Computed values

With r2SCAN, we obtain for the (100) surface of ScCoSi in Pnma (ending in Sc over Co) a surface energy per unit area of 2.07 J/m^2.

Calculations on the Ba₃Sc₂O₅F₂(100) surface in I4/mmm, tetragonal (terminated by Ba₃Sc₂O₅F₂ over Ba₃Sc₂O₅F₂) with r2SCAN yield a surface energy per unit area of 0.91 J/m^2.

Calculations on the SrAgTeF(100) surface in P4/nmm, tetragonal (terminated by SrAgTeF over SrAgTeF) with r2SCAN yield a surface energy per unit area of 0.58 J/m^2.

With r2SCAN, we obtain for the BaZn₁₃(111) surface in Fm-3c, cubic (terminated by a half-occupied layer of Ba over 3 Zn) a surface energy per unit area of 1.11 J/m^2.

With r2SCAN, we obtain for the cubic double perovskite Sr₂GaSbO₆(111) surface (terminated by a half-occupied layer of Ga over SrO₃) a surface energy per unit area of 1.60 J/m^2.

Calculations on the CaLa₂Se₃(10-10) surface in P-3m1, trigonal (terminated by a half-occupied layer of CaSe over LaSe) with r2SCAN+rVV10 yield a surface energy per unit area of 1.14 J/m^2.

With r2SCAN, we obtain for the ordered Zr₂Ge₀.₅Si₀.₅(001) surface in P4/mcc, tetragonal (terminated by a half-occupied layer of GeSi over 4 Zr) a surface energy per unit area of 2.05 J/m^2.

Calculations on the (010) surface of GeSe2 in Ibam (ending in Se over Ge) with r2SCAN+rVV10 yield a surface energy per unit area of 0.14 J/m^2.

With r2SCAN+rVV10, we obtain for the Cs₂ReO₃Cl₃(001) surface in Pnma, orthorhombic (terminated by CsOCl₂ over Cs) a surface energy per unit area of 0.21 J/m^2.

With r2SCAN, we obtain for the BaGa₂B₂O₇(110) surface in Cmcm, orthorhombic (terminated by O over GaO₂) a surface energy per unit area of 0.91 J/m^2.

Calculations on the wurtzite-stannite Cu₂MnSiSe₄(110) surface (terminated by MnSe over CuSe) with r2SCAN yield a surface energy per unit area of 0.28 J/m^2.

Calculations on the Cs₂CoF₆(111) surface in Fm-3m, cubic (terminated by Cs over 3 F) with r2SCAN+U yield a surface energy per unit area of 0.13 J/m^2.

With r2SCAN, we obtain for the VCr₂Ga(010) surface in Ama2, orthorhombic (terminated by a half-occupied layer of Ga over VCr) a surface energy per unit area of 2.12 J/m^2.

Calculations on the Ba₃Al₂Se₆(010) surface in C2/c, monoclinic (terminated by Ba over 2 Se) with r2SCAN+rVV10 yield a surface energy per unit area of 0.54 J/m^2.

With r2SCAN, we obtain for the (001) surface of W2MoCoB3 in Cmcm (ending in half a plane of Co over WB) a surface energy per unit area of 3.91 J/m^2.

Calculations on the ZnPtF₆(01-12) surface in R-3, rhombohedral (terminated by a half-occupied layer of F over 2 F and ZnPt) with r2SCAN yield a surface energy per unit area of 0.43 J/m^2.

Calculations on the Co₇Al₁₂(010) surface in P-1, triclinic (terminated by a half-occupied layer of CoAl₂ over CoAl) with r2SCAN yield a surface energy per unit area of 1.96 J/m^2.

With r2SCAN+U, we obtain for the BaCo₂V₂O₈(101) surface in I4₁/acd, tetragonal (terminated by O (out of CoO₂) over CoO (out of CoO₂) and O) a surface energy per unit area of 0.77 J/m^2.

With r2SCAN+rVV10, we obtain for the BaPtAs(100) surface in P2₁3, cubic (terminated by Pt over Ba) a surface energy per unit area of 0.90 J/m^2.

With r2SCAN+U, we obtain for the BaY₂NiO₅(011) surface in Immm, orthorhombic (terminated by a half-occupied layer of Ba over O) a surface energy per unit area of 1.18 J/m^2.

Calculations on the BaPt₃(10-11) surface in R-3m, rhombohedral (terminated by a half-occupied layer of Pt over Pt and Ba) with r2SCAN yield a surface energy per unit area of 1.38 J/m^2.

With r2SCAN+rVV10, we obtain for the BaZnGeSe₄(010) surface in Ama2, orthorhombic (terminated by a half-occupied layer of Ba over Se) a surface energy per unit area of 0.53 J/m^2.

With r2SCAN, we obtain for the Ba₆Fe₈S₁₅(100) surface in I4/m, tetragonal (terminated by S over a half-occupied layer of Ba, 2 S and 2 Fe) a surface energy per unit area of 0.46 J/m^2.

Calculations on the Ba₆Ge₅N₂(010) surface in Pmmn, orthorhombic (terminated by Ge over Ba) with r2SCAN yield a surface energy per unit area of 0.69 J/m^2.